First-principles data

Crystal  Symmetry  System  Method  Remark  Result
Cd2HgSe2Te  Imm2  S substituting for Te, 1 in 5  r²SCAN  -  substitutional energy -0.32 eV
monoclinic As3MoPTa3  Cm, no. 8  -  r²SCAN  -  electronic density of states near the Fermi level (within about 0.2 eV) 0.372 states/eV per atom
monoclinic AlAs3BGa  Cm, no. 8  (010) face, 3.8 Å thick  HLE17  -  electron affinity χ 4.38 eV
tetragonal GaNiTa  I4mm, no. 107  (110) face, 12.1 Å thick  HSE06  -  theoretical band gap 0.00 eV
trigonal C4NbSi2W  P3m1, no. 156  substitutional B impurity at the C site (B_C) (next to 1 Si and 3 W), 1 out of 16  PET-OMat-S (machine-learned potential)  -  substitutional energy 0.71 eV
rhombohedral CoN4Ti12Zn11  R-3m, no. 166  -  r2SCAN+rVV10  -  electronic density of states near the Fermi level (within about 0.4 eV) 0.686 states/eV per atom
antifluorite CMg2  -  (111) face, 15.7 Å thick  BEEF-vdW  -  VBM depth below vacuum 3.19 eV
monoclinic N3ScW  P21/m, no. 11  (001) face, 7.5 Å thick  HSE06  -  VBM depth below vacuum 6.07 eV
orthorhombic NiSi3Zr2  Fmmm, no. 69  neutral Ni on the Si site (Ni_Si) (site 2 of 2), 24-atom supercell, elemental reference states  HSE06  doubtful: it includes the strain energy of another functional's geometry  formation energy 0.52 eV
monoclinic Ge4La3Pd4  C2/m, no. 12  substitutional Si impurity at the Ge site (Si_Ge) (5-fold site), 1 out of 12  rev-vdW-DF2  -  electronic density of states near the Fermi level (within about 0.4 eV) 0.658 states/eV per atom
hexagonal KSe  P-62m, no. 189  neutral vacancy on the K sublattice (V_K) (site 1 of 2), 36-site supercell, μ_K at the K-rich limit  HSE06  doubtful: it includes the strain energy of another functional's geometry  formation energy 3.16 eV
rhombohedral Mo3Ta4  R3m, no. 160  (11-20) face, 9.1 Å thick  PBEsol  -  electronic density of states near the Fermi level (within about 0.2 eV) 0.868 states/eV per atom